First-principles data

1. clean (110) surface of tungsten, tricarbonyl(cycloheptatriene)molybdenum adsorbed on a full inhibitor layer of 3-hexyne (bound by hexyne → C6H9* + ½ H2; 3.4 per nm²), less one molecule per cell,, 1.48 nm² cell: r2SCAN+rVV10 (remark: it binds more strongly between the inhibitors) shortest O–W distance between the molecule and the surface (O in the molecule, W in the surface) 2.31 Å, z(Mo, precursor) − z(top heavy atom, undisturbed layer) 1.2 Å, Bader charge of the adsorbate -0.13 e
2. model native oxide of W: a-WO3, 4.1 OH nm⁻², tricarbonyl(trimethylenemethane)ruthenium adsorbed on a full inhibitor layer of butylphosphonic acid (bound by BuPO3H2 + OH* → PC4H10O3* + H2O; 1.4 per nm²), 1.46 nm² cell: r2SCAN+rVV10 (remark: one patch of a glass that a learned potential made) shortest O–W distance between the molecule and the surface (O in the molecule, W in the surface) 3.61 Å, z(Ru, precursor) − z(top heavy atom, undisturbed layer) 0.1 Å, Bader charge of the adsorbate 0.00 e